Calculated properties

formula; space group; case; functional; result
CsHgBrI2; P21/m, monoclinic; -; DFT-HSE06; theoretical band gap 3.27 eV
AgCu9(010) surface; C2/m, monoclinic; 7.2 Å slab; HISS; theoretical band gap 0.00 eV
CeSbTe; -; film, in (001) orientation,, ≈9 Å thick, Te → Se substitution at the outermost Te sites; DFT-PBEsol; work function 4.26 eV
Ga3Al4N7; C2/m, monoclinic; neutral Ga vacancy (site 2 of 2), simulation box of 42 atoms; DD-RSH-CAM; "theoretical gap between filled and empty levels 0.000 eV; net spin moment of the cell 3 μB; largest spin moment on one atom 0.413 μB"